Crystal  Space group  Case  Functional  Remark  Result  observed
rhombohedral In<sub>3</sub>Ga<sub>3</sub>WO<sub>12</sub>  R3, no. 146  -  r²SCAN+rVV10  -  calculated direct band gap 3.022 eV  -
cubic zirconium silicate  F-43m, no. 216  -  DFT-PBE  -  ρ 2.135 g/cc; mean nearest-neighbor separation 1.689 Å; a 8.293 Å; Zr-site bond length averaged over the 4 nearest neighbours 1.956 Å  ZrSiO4 (zircon, I41/amd): density = 4.65 g/cm³
trigonal Ge<sub>3</sub>Sn<sub>2</sub>C<sub>3</sub>  P3m1, no. 156  +3.6% uniaxial strain along [0001]  rev-vdW-DF2  -  average transverse strain -0.080 %  -
trigonal ordered In<sub>0.5</sub>Ga<sub>0.5</sub>As<sub>0.5</sub>Sb<sub>0.5</sub>  P3m1, no. 156  -  MACE-MPA-0 (machine-learned potential)  -  average volume per atom 30.2 Å3/atom  -
tetragonal Ge<sub>2</sub>SiN<sub>4</sub>  I-42d, no. 122  +2% biaxial strain in the (001) plane, other dimensions held  DFT-PBEsol  -  mean nearest-neighbor separation 1.793 Å; shortest Ge nearest-neighbour distance 1.872 Å; d<sub>max</sub> from Ge to its first coordination shell 1.877 Å  -
monoclinic ordered Ge<sub>0.5</sub>Si<sub>0.5</sub>O<sub>2</sub>  Pc, no. 7  +3% biaxial strain in the (001) plane  CHGNet 0.3.0 (machine-learned potential)  -  ΔE vs. the undeformed cell 4.531 meV/atom; average of the two in-plane principal stresses (tension taken as positive) 1.526 GPa  -
TiMoRe2  Fm-3m  on the lattice of TiMoMn2  DFT-PBE  -  min. optical phonon freq. at Γ (imag. as negative) 220.3 cm⁻¹  -
orthorhombic indium antimonide  Pmmn, no. 59  -  DFT (LDA)  doubtful: it includes the strain energy of another functional's geometry  enthalpy of formation 0.01 eV/atom  InSb (cubic, F-43m): formation enthalpy = -30.5 kJ/mol (298 K)
trigonal GeBi<sub>3</sub>InTe<sub>7</sub>  P3m1, no. 156  at 2 GPa  r²SCAN+rVV10  -  average volume per atom 31.1 Å3/atom  -
trigonal ordered Si<sub>0.0625</sub>Ge<sub>0.9375</sub>  P3m1, no. 156  -1% biaxial strain in the (0001) plane  GFN1-xTB (tight binding)  -  calculated E<sub>gap</sub> 0.00 eV  -
trigonal copper magnesium tin sulfide  P-3m1, no. 164  at 6 GPa  AM05  -  average volume per atom 19.8 Å3/atom  -
rhombohedral Ga<sub>4</sub>PbSi  R3m, no. 160  +2% uniaxial strain along [0001]  DFT-PBEsol  -  a 3.868 Å; cell length c 29.02 Å; ρ 6.811 g/cc; mean nearest-neighbor separation 2.682 Å; shortest Si nearest-neighbour distance 2.560 Å; d<sub>max</sub> from Si to its first coordination shell 2.697 Å  -
monoclinic ordered PtSi<sub>0.25</sub>Sn<sub>0.75</sub>  Pm, no. 6  -  DFT-PBEsol  -  enthalpy of formation -0.56 eV/atom  -
rhombohedral VAlO<sub>3</sub>  R3c, no. 161  spins alternating (0001) planes  DFT-PBE  -  average volume per atom 9.5 Å3/atom  -
orthorhombic ordered Ga<sub>1.5</sub>Al<sub>0.5</sub>NAs  Cmm2, no. 35  +1% biaxial strain in the (001) plane, other dimensions held  MACE-MPA-0 (machine-learned potential)  doubtful: it relaxed to a cell whose proportions differ from the given one's by over 8%  ΔE vs. the undeformed cell 1.507 meV/atom; average of the two in-plane principal stresses (tension taken as positive) 1.432 GPa  -
rhombohedral Mg<sub>2</sub>TiGeO<sub>6</sub>  R3, no. 146  -0.5% uniaxial strain along [0001]  DFT (LDA)  -  calculated direct band gap 3.344 eV  -
tetragonal ordered Hf<sub>0.75</sub>Zr<sub>0.25</sub>O<sub>2</sub>  P-4m2, no. 115  +1.2% biaxial strain in the (001) plane  PBE0@PBE  -  calculated E<sub>gap</sub> 6.89 eV  -
orthorhombic Pb<sub>3</sub>HfTi<sub>2</sub>O<sub>9</sub>  Cmmm, no. 65  at 8 GPa  DFT (LDA)  -  m<sub>e</sub>* 0.65 m0  -
InGa3Se3S  P3m1  +2% biaxial strain in the (0001) plane, other dimensions held  PET-OMat-S+D3(BJ) (machine-learned potential)  -  min. optical phonon freq. at Γ (imag. as negative) 17.99 cm⁻¹  -
rhombohedral copper antimony disulfide  R3m, no. 160  -  TPSS  -  density of electronic states g(E) within roughly 0.2 eV on either side of the Fermi level 0.559 states/eV per atom; average Fermi velocity 4.596 10⁵ m/s  -
monoclinic ordered In<sub>0.75</sub>Al<sub>0.25</sub>As  Cm, no. 8  -  DFT-PBEsol  doubtful: the gap is so narrow that the bands may be crossed or inverted  calculated direct band gap 0.070 eV  -
wurtzite zinc sulfide  -  -  DFT-PBE  -  min. optical phonon freq. at Γ (imag. as negative) 67.03 cm⁻¹  -
orthorhombic ordered W<sub>0.5</sub>Mo<sub>0.5</sub>  Cmmm, no. 65  +4.5% biaxial strain in the (010) plane, other dimensions held  EAM (force field)  -  ΔE vs. the undeformed cell 122.2 meV/atom; average of the two in-plane principal stresses (tension taken as positive) 24.95 GPa  -
orthorhombic Cd<sub>4</sub>PTe<sub>2</sub>Br  Pmm2, no. 25  +0.8% uniaxial strain along [100]  HSE03  -  calculated direct band gap 0.913 eV  -
β-quartz silica  -  -  PBE+D3(BJ)  doubtful  m<sub>h</sub>* (harmonic average over directions) 2.977 m0  -
Sb2S3  C2/m  -  PBE+D3(BJ)  -  average first-shell bond length around the Sb site 2.696 Å  -
hexagonal lithium chloride  P6<sub>3</sub>/mmc, no. 194  -  DFT-r2SCAN  -  ΔE relative to the B1 phase 121.5 meV/atom  -
wurtzite beryllium telluride  P6<sub>3</sub>mc, no. 186  -2.4% biaxial strain in the (0001) plane  DFT-PBE  -  min. optical phonon freq. at Γ (imag. as negative) 67.79 cm⁻¹; average high-frequency dielectric constant 7.472  unstrained BeTe (zinc blende, F-43m): electronic permittivity = 7 (298 K, infrared reflection)
C15 NaPt<sub>2</sub>  -  at 2.5 GPa  DFT-PBEsol  -  calculated E<sub>gap</sub> 0.00 eV  -
monoclinic NiCr<sub>2</sub>P<sub>2</sub>O<sub>10</sub>  P2<sub>1</sub>/c, no. 14  -  PBE+U  -  average volume per atom 11.4 Å3/atom  -
orthorhombic ordered Ga<sub>1.5</sub>Al<sub>1.5</sub>N<sub>2</sub>As  Pmm2, no. 25  -  DFT-r2SCAN  -  average volume per atom 14.1 Å3/atom  -
orthorhombic ordered Sr<sub>0.5</sub>Ca<sub>0.5</sub>ZrO<sub>3</sub>  Cmmm, no. 65  -  rigid-ion Morse (force field)  -  average volume per atom 13.7 Å3/atom  -